Simulation summary

Crystal  System  Method  Remark  Result
clean TiN(100) slab  C atom (in C9H24HfN3; bonded to 3 H and N; one of 3 alike) of the adsorbed product of the step Hf(NEtMe)4 → Hf(NEtMe)3* + NEtMe*, at a coverage of 0.86/nm²  r2SCAN ΔSCF on r2SCAN+rVV10 geometries  not checked against measurements; the product may have lower forms; the hole is probably overscreened in this small cell  core-level C 1s binding-energy shift (relative to C bonded to 3 H and N in gaseous Hf(NEtMe)4, a mean over 4 such atoms, after adding the adsorbate-free surface's work function) -1.36 eV; final-state (screening) part of the C 1s shift (relative to C bonded to 3 H and N in gaseous Hf(NEtMe)4, a mean over 4 such atoms, after adding the adsorbate-free surface's work function) -1.94 eV
loss of one F atom from adsorbed SiF3CH3 to the Si/Ti-terminated Ti5Si3(0001) surface, leaving SiF2CH3* and F*  -  r2SCAN+rVV10//rev-vdW-DF2  not checked against measurements; run without spin, with rev-vdW-DF2's change with spin added; the program warned about an electronic state  ΔE of reaction with adsorbates at infinite separation -1.56 eV
gas-phase protolysis Pt(acac)2 + (CH3)3CNH2 → Pt((CH3)3CNH)(acac) + Hacac  Hacac: acetylacetone (enol), acac: acetylacetonate  ωB97X-D3(BJ)  -  length of the reacting Pt–O bond in the first reactant 1.99 Å; Mayer bond order (MBO) of the reactive Pt–O bond in the first reactant 1.21; Hirshfeld stockholder charge of the first reactant's platinum atom 0.34 e; separation between the H and N atoms of the second reactant's reacting bond 1.02 Å; Mayer bond order of the reacting H-N bond in the second reactant 0.99
bond-breaking attack by aqueous HF, with HCl present, on the Si–O bond of the low-k SiOCH model cluster Si(CH3)(OH)2–OSi(OH)3  reactants plus 3 explicit H2O, preformed etchant complex conc. 1 M, associative mechanism  ωB97M-V/SMD//B3LYP-D4  this method missed its lab check  gas-phase ΔE_el part of the activation Gibbs energy at 25 °C -77.3 kJ/mol; solvation contribution to the Gibbs free energy of activation (implicit solvent, 25 °C) 45.2 kJ/mol; ZPE correction to the activation free energy at 25 °C 14.7 kJ/mol; thermal enthalpy component of the free energy barrier at 25 °C -2.3 kJ/mol; entropic component of the activation free energy (−TΔS, 25 °C) 61.9 kJ/mol
amorphous In-Zn oxide (In:Zn = 1:1)  O atom (bonded to 2 In and 2 Zn; 3.00 Å from the defect) at an O vacancy holding two H (charge +2; as one H on metal and a hydroxyl; the missing O was bonded to 3 In and 1 Zn; nearest metals Zn at 1.8 Å, In at 2.2 Å, In at 2.3 Å, In at 2.8 Å and In at 3.0 Å)  r2SCAN meta-GGA  not checked against measurements; a learned potential made the glass; without the cell's charged background, about 0.2 eV higher per unit of positive charge; with the core hole its sign may differ  O 1s binding energy shift without final-state effects, relative to the O average in the defect-free film -0.13 eV; initial-state oxygen 1s core-electron binding energy minus that of the same atom without the defect 0.00 eV
cubic BP  nickel interstitial defect, charge state +1, 1 unpaired electron, free-carrier scattering neglected, defect concentration 1 × 10²⁰ cm⁻³  r2SCAN + T-matrix and Boltzmann transport  this method missed its lab check on dopants that give free carriers; leaves out scattering by the defect's spin or reorientation; sensitive to a small gap between the defect's levels  relative decrease in lattice thermal conductivity κ_L at 300 K 66 %; additional thermal resistivity at 300 K 4.1 m K/kW
clean monoclinic HfO2(-111) surface  Cl atom (in Cl3Si; bonded to Si, and to Hf of the surface) of the adsorbed product of the step SiCl4 → SiCl3* + Cl*, at a coverage of 0.76/nm²  r2SCAN ΔSCF on r2SCAN+rVV10 geometries  its lab check passed, but had no case like this; the product may have lower forms  Cl 2p3/2 core-level binding energy (CLBE, from the surface's pre-adsorption vacuum level, aligned to one measured peak) 205.63 eV
bare buckled-dimer Si(100)-p(2×2) + H (5.1 nm⁻²)  recoil ejection of H from the surface, single trajectory, topmost H bonded to 1 surface Si atom and given 3.707 eV of kinetic energy along the outward normal, 1.18 nm² supercell, T = 0 K  r2SCAN molecular dynamics  -  rise in potential energy 2.13 fs into the simulation 1.09 eV; rise in potential energy 4.93 fs into the simulation 2.46 eV; rise in potential energy 9.1 fs into the simulation 3.10 eV; rise in potential energy 15.05 fs into the simulation 3.37 eV
O2 adsorbed on Ru(0001) precovered with 4.9 C2H5 per nm²  1.02 nm² cell  optB88-vdW//rev-vdW-DF2  the same calculation in rev-vdW-DF2 missed its lab check on clean surfaces; an adsorbed state may be short-lived; the layer has a lower arrangement that the search missed; the search may have missed a lower arrangement of the layer  E_ads (negative if bound) -1.23 eV
the gas-phase dissociation NbO(OH)(OiPr)2⁻ → NbO(OH)(OiPr)⁻ + OiPr  -  ωB97M-V//ωB97X-D3(BJ)  not checked against measurements  ΔE_diss(0 K) 3.81 eV
a C vacancy with added 3 H near the interface of nitrided SiO2 on the polar faces of 4H-SiC  3.8 Å into the 4H-SiC from interface 1, the Si face, (0001), of 4H-SiC against nitrided SiO2  HSE06 hybrid DFT  one site in one model  net spin moment of the cell at charge +2 1 Bohr magnetons; largest atomic Hirshfeld spin population, on Si, charge state +2 0.25 Bohr magnetons
amorphous In-Ga-Zn-O (In:Ga:Zn = 2:1:1)  O atom (neighbours In at 2.12 Å (which has 5 O), In at 2.19 Å (6 O), In at 2.20 Å (6 O), In at 2.24 Å (6 O)), defect-free quenched configuration #8, spectral broadening 1 eV, measured ZnO peak used as the energy calibration standard  LAK with a full core hole on r2SCAN geometries  not checked against measurements; a learned potential made the glass  peak absorption cross section at the oxygen K edge (1st peak out of 2) 1.28 Mb; absolute height of the 2nd of 2 peaks in the oxygen K-edge absorption spectrum 0.81 Mb
one Sb_N substitutional defect in the outermost atomic plane of the ε-TaN(10-11) surface with N termination  Sb moves off-site on relaxation  RPBE on rescaled rev-vdW-DF2 geometries  the same calculation in rev-vdW-DF2 missed its lab check on pure metals; metastable, as the impurity lies lower away from the site  E_f(Sb_N), Sb reference SbH3(g) − 3/2 H2, removed N to NH3(g) − 3/2 H2 -0.69 eV; segregation energy relative to the equivalent site 4.8 Å below the surface (negative if this site is favored) -8.78 eV
one Si atom on free-standing monolayer h-BN, four-atom hole around one B (that B and its three neighbours removed)  -  HSE06-D3(BJ) on r2SCAN+rVV10 geometries  r2SCAN+rVV10 missed the one such barrier measured; bonds of the sheet break open; partly strain, at r2SCAN+rVV10's lattice constant  energy of the penetration transition state with respect to the isolated atom -1.21 eV; energy at the highest point of the path through the sheet, relative to an adatom on the pristine sheet -0.43 eV
amorphous Ga-Zn oxide (Ga:Zn = 1:2)  O atom (of a hydroxyl; neighbours Ga at 1.92 Å (which has 4 O), Zn at 2.01 Å (4 O), Zn at 2.28 Å (5 O); H at 1.025 Å; 1.02 Å from the defect) at interstitial H (charge +1; as a hydroxyl; nearest metals Ga at 2.2 Å, Ga at 2.4 Å, Zn at 2.5 Å, Zn at 2.7 Å and Zn at 2.9 Å)  HSE06 ΔSCF on r2SCAN geometries  a learned potential made the glass; without the cell's charged background, about 0.2 eV higher per unit of positive charge  O 1s BE shift vs. mean O BE of the defect-free film 1.12 eV
cubic Sc2O3  iridium incorporated on the scandium sublattice, 8a site, 6-fold coordinated by O, average neighbour distance 2.12 Å, with elemental reservoirs  HSE06 hybrid DFT  a hybrid suits this metal reservoir poorly; not checked against measurements  E_form (E_F at midgap) 8.09 eV; equilibrium charge state for a mid-gap Fermi level 0.00 e; ΔE_f(q = +3) with the Fermi energy at the VBM 3.43 eV; ΔE_f(q = +2) with the Fermi energy at the VBM 4.13 eV; ΔE_f(q = +1) with the Fermi energy at the VBM 5.67 eV; ΔE_f(q = 0) with the Fermi energy at the VBM 8.09 eV